| compound | space group | case | method | remark | result |
|---|---|---|---|---|---|
| the reaction RuO4* → RuO3* + O* on Ru(10-15) precovered with 8.9 O per nm² | - | 1.35 nm² cell | harmonic transition-state theory on RPBE//rev-vdW-DF2 | the layer rearranges into a higher form than its reference, and a lower one may exist; the barrier may be too high, as the path starts above the reactants' lowest state; the search may have missed a lower arrangement of the layer; the saddle is mainly another motion than the bond's breaking; may be too fast, as any rise to the separated fragments isn't counted | log10 of the forward rate coefficient in s⁻¹ at 200 °C 8.0; log10 of the forward rate coefficient in s⁻¹ at 300 °C 8.9; log10 of the forward rate coefficient in s⁻¹ at 400 °C 9.5 |
| bare RuAl (110) substrate | - | Cl atom (in Cl3W; bonded to W, and to Ru of the surface) of reacted WCl5 (split into Cl3W (on Al and Ru) and 2 × Cl (on Al and Ru)), coverage 1.00 per nm² | PBEsol ΔSCF on r2SCAN+rVV10 geometries | not checked against measurements; other products may be lower | BE(Cl 2p3/2) + Φ(adsorbate-free surface) − BE(Cl 2p3/2, Cl bonded to H in HCl gas) -3.82 eV |
| gas-phase dissociative electron attachment e⁻ + Rh(Me-amd)(CO) → Rh(CO) + Me-amd⁻ | - | Me-amd: N,N'-dimethylacetamidinato | B2GP-PLYP-D3(BJ)//ωB97X-D3(BJ) | not checked against measurements | 0 K thermochemical threshold energy 1.60 eV |
| a-SiO2 (4.1 OH/nm²) | - | reaction O-H* + Ti(NMe2)4 → O-Ti(NMe2)3* + HNMe2 (Ti(NMe2)4 = tetrakis(dimethylamido)titanium) at a full inhibitor layer of acetic acid (bound by AcOH + OH* → C2H3O2* + H2O; 3.4 per nm²), 1.45 nm² cell | HSE06-D3(BJ)//r2SCAN+rVV10 | not checked against measurements; one patch of a glass that a learned potential made; the slab has a lower form | reaction energy to the adsorbed products, relative to the separated reactants -0.27 eV; reaction energy from the separated reactants to the separated products -0.37 eV |
| amorphous-phase In2O3 | - | In atom (neighbours O at 2.10, 2.14, 2.22, 2.25, 2.29 and 2.30 Å; nearest metal In at 3.25 Å), defect-free, quenched sample 3 | HSE06 ΔSCF on r2SCAN geometries | not checked against measurements; a learned potential made the glass | In 3d chemical shift in binding energy, referenced to the average of all In sites in the defect-free film 0.24 eV |
| tantalum boride (Ta3B2) | P4/mbm, No. 127 | r2SCAN structure | LAK | - | mean Fermi velocity v_F 7.09 ×10⁵ m/s |
| zb-Ga0.75Sc0.25N:Al with Al on 16.7% of cation sites | - | stress-free, one quasi-random Ga28Sc12Al8N48 cell | PBEsol | - | cell length a 4.565 Å |
| gaseous Ti(allyl)Cl3 | - | name: (allyl)trichlorotitanium | ωB97M-V//ωB97X-D3(BJ) | - | C 2p component of the MO emptied upon vertical ionization 56 %; Ti 3d component of the MO emptied upon vertical ionization 21 %; Cl 3p component of the MO emptied upon vertical ionization 19 %; hole-orbital RMS radius (vertical ionisation) 2.0 Å |
| monoclinic (P21/c) ZrO2 with Pb on 6.25% of the cation sites and compensating vacancies on 3.12% of the O sites | - | stress-free, one quasi-random Zr30Pb2O62 cell | r²SCAN | - | average low-frequency dielectric constant at constant strain 21.9; lowest principal clamped static permittivity ε^S 18.6; intermediate principal static dielectric constant at constant strain 22.5; largest eigenvalue of the static dielectric tensor at fixed strain 24.7 |
| gas-phase dissociative ionization e⁻ + GaCl2(NHtBu) → GaCl(NHtBu) + Cl⁺ + 2 e⁻ | - | - | B2GP-PLYP-D3(BJ)//ωB97X-D3(BJ) | not checked against measurements | 0 K thermochemical threshold energy 17.20 eV |
| SnCl2 + Br⁺ + 2e⁻ channel in the electron ionization of gas-phase SnCl2Br | - | - | r2SCAN-D4//ωB97X-D3(BJ) | not checked against measurements | 0 K thermochemical threshold energy 13.36 eV |
| gas-phase dissociation AgCl(PMe3)⁻ → Ag(PMe3) + Cl⁻ | - | - | ωB97M-V//ωB97X-D3(BJ) | not checked against measurements; the ion is at best metastable; a dipole-bound anion wouldn't show in this basis | fragmentation energy at 0 K 0.93 eV |